formula; case; method; remark; result
aqueous Ga-N scission with the HF/H3O⁺ pair as the etchant (GaCl2(H2O)-NHGa(OH)2(H2O) cluster for GaN); 3 further explicit waters, etchant at 1 mol/L, its parts already together, a path on which the metal first binds the new group; ωB97M-V/SMD//B3LYP-D4; "this method missed its lab check; the change with temperature is unreliable; the metal has fewer neighbors than in many solids, so may react far more easily than its film; the metal may hold too few waters; ωB97M-V's barriers on metals are below measured ones; forms with a further bridge, which can be much lower, were left out"; "effective activation Gibbs energy at 80 °C (maximum rise above the lowest preceding minimum, reactants included) 64.7 kJ/mol; log10 of the per-bond transition state theory rate in s⁻¹ at 80 °C with 1 M preformed etchant complex 3.3"
aqueous reaction in which water splits the Si-O bond of the Sn-silicate cluster Si(OH)3-OSn(OH)3; 3 further explicit waters, in pure water, associative path; ωB97M-V/SMD//B3LYP-D4; "this method missed its lab check; the change with temperature is unreliable; the metal has fewer neighbors than in many solids, so may react far more easily than its film; the metal may hold too few waters; forms with a further bridge, which can be much lower, were left out"; "effective activation Gibbs energy at 80 °C (maximum rise above the lowest preceding minimum, reactants included) 60.0 kJ/mol; base-10 logarithm of the per-bond Eyring rate (s⁻¹) in neat water at 80 °C 4.0; effective activation Gibbs energy at 160 °C (maximum rise above the lowest preceding minimum, reactants included) 62.5 kJ/mol; base-10 logarithm of the per-bond Eyring rate (s⁻¹) in neat water at 160 °C 5.4"
Si(OH)3-H with its Si-H bond oxidized by H2O2 and F⁻ in aqueous solution; 3 further explicit waters, etchant at 1 mol/L, its parts already together, multistep oxidation; ωB97M-V/SMD//B3LYP-D4; "this method missed its lab check; the change with temperature is unreliable; probably too high, as this functional overestimates saddles with a long O-O bond"; "effective activation Gibbs energy at 80 °C (maximum rise above the lowest preceding minimum, reactants included) 113.1 kJ/mol; log10 of the per-bond transition state theory rate in s⁻¹ at 80 °C with 1 M preformed etchant complex -3.9"
aqueous cleavage of the Si-Si bond of Si(OH)-Si at a corner of a ten-atom cage cut from silicon and capped with H, as on a (111) face (a cluster model of silicon) by water (helped by H3PO4); 3 further explicit waters, etchant at 1 mol/L, associative path; ωB97M-V/SMD//B3LYP-D4; "this method missed its lab check; the change with temperature is unreliable"; "effective activation Gibbs energy at 80 °C (maximum rise above the lowest preceding minimum, reactants included) 113.5 kJ/mol; base-10 logarithm of the per-bond Eyring rate in s⁻¹ at 80 °C and an etchant concentration of 1 mol L⁻¹ -3.9; effective activation Gibbs energy at 160 °C (maximum rise above the lowest preceding minimum, reactants included) 129.6 kJ/mol; base-10 logarithm of the per-bond Eyring rate in s⁻¹ at 160 °C and an etchant concentration of 1 mol L⁻¹ -2.7"
H3PO4 attack on an In(OH)2(H2O)-NH2 cluster representing InN with In–N bond rupture in aqueous medium; 3 further explicit waters, etchant at 1 mol/L, a path on which the metal first binds the new group; ωB97M-V/SMD//B3LYP-D4; "this method missed its lab check; the change with temperature is unreliable; the metal has fewer neighbors than in many solids, so may react far more easily than its film; the metal may hold too few waters; ωB97M-V's barriers on metals are below measured ones"; "effective activation Gibbs energy at 80 °C (maximum rise above the lowest preceding minimum, reactants included) 54.3 kJ/mol; base-10 logarithm of the per-bond Eyring rate in s⁻¹ at 80 °C and an etchant concentration of 1 mol L⁻¹ 4.8; effective activation Gibbs energy at 160 °C (maximum rise above the lowest preceding minimum, reactants included) 53.4 kJ/mol; base-10 logarithm of the per-bond Eyring rate in s⁻¹ at 160 °C and an etchant concentration of 1 mol L⁻¹ 6.5"
aqueous cleavage of the Ge-Si bond of Ge(OH)-Si at a corner of a ten-atom cage cut from silicon and capped with H, as on a (111) face, with Si elsewhere (a cluster model of SiGe) by HF; 3 further explicit waters, etchant at 1 mol/L, direct path with no adduct; ωB97M-V/SMD//B3LYP-D4; "this method missed its lab check; the change with temperature is unreliable; ωB97M-V's barriers for Ge and SiGe are far above those from measured etch rates"; "effective activation Gibbs energy at 80 °C (maximum rise above the lowest preceding minimum, reactants included) 162.1 kJ/mol; base-10 logarithm of the per-bond Eyring rate in s⁻¹ at 80 °C and an etchant concentration of 1 mol L⁻¹ -11.1"
aqueous oxidation of the Si-H bond of Si(OSiH3)2(SiH3)-H (a cluster model of silicon's native oxide) by peracetic acid with HF; 3 further explicit waters, etchant at 1 mol/L, its parts already together, multistep oxidation; ωB97M-V/SMD//B3LYP-D4; "this method missed its lab check; the change with temperature is unreliable"; "effective activation Gibbs energy at 80 °C (maximum rise above the lowest preceding minimum, reactants included) 117.3 kJ/mol; log10 of the per-bond transition state theory rate in s⁻¹ at 80 °C with 1 M preformed etchant complex -4.5"
aqueous reaction SiF3-N(SiH3)2 + HF2⁻ (Si–N scission, SiN_x cluster model); 6 further explicit waters, etchant at 1 mol/L, associative path; ωB97M-V/SMD//B3LYP-D4; "this method missed its lab check; the change with temperature is unreliable; rough, as its top isn't a saddle; ωB97M-V's Si-N barriers are far below those from measured etch rates"; "effective activation Gibbs energy at 80 °C (maximum rise above the lowest preceding minimum, reactants included) 48.2 kJ/mol; base-10 logarithm of the per-bond Eyring rate in s⁻¹ at 80 °C and an etchant concentration of 1 mol L⁻¹ 5.7"